{"formula": "LaYCu4", "sg": "Immm", "xc": "r2SCAN", "elastic constant (C11) [GPa]": 122, "elastic constant (C12) [GPa]": 89.9, "elastic constant (C13) [GPa]": 57.2, "elastic constant (C22) [GPa]": 123, "elastic constant (C23) [GPa]": 55.4, "elastic constant (C33) [GPa]": 90.7}
{"formula": "C36H34O2", "sg": "P-1, #2", "xc": "r2SCAN+rVV10", "elastic constant (C24) [GPa]": -12.4, "elastic constant (C25) [GPa]": -1.3, "elastic constant (C26) [GPa]": 0.7, "elastic constant (C34) [GPa]": -13.3, "elastic constant (C35) [GPa]": 1.0, "elastic constant (C36) [GPa]": 0.9}